BaMgS2 (001) (Pnma), 20.7 Å slab; HSE; calculated smallest direct gap: 3.317 eV
AlGeTe3 (P-31m), sheet, 2 layers; r2SCAN+D3(BJ); calculated smallest direct gap: 1.617 eV
Ca4N2ClI (11-20) (R-3m), 3.7 Å slab; DFT-LDA; calculated smallest direct gap: 1.699 eV
BaZnP (100) (C2/m), 11.4 Å slab; HSE; calculated smallest direct gap: 1.044 eV